DFT results

MgCd2 (C2/m), -1% biaxial strain in the (001) plane by MACE-MPA-0 (machine-learned potential) → energy difference ΔE with respect to the unstrained lattice 0.794 meV atom⁻¹, ⟨σ$_∥$⟩ (tension positive) -0.590 GPa
Fe$_4$AsPCl$_2$ (P4mm), (001) biaxial strain, ε = +2% by PBE+D3(BJ) (remark: doubtful) → energy difference ΔE with respect to the unstrained lattice 5.999 meV atom⁻¹